Computed values

- GdRh2In in P4/mmm: r²SCAN average Bader volume of Gd 15.1 Å³, average Bader volume of Rh 20.0 Å³, average Bader volume of In 17.4 Å³
- Al3 In4 Mg1 Sr2 in P-4m2, tetragonal: r²SCAN product of resistivity and electron mean free path along the least favourable axis 88.9 ×10⁻¹⁶ Ω m²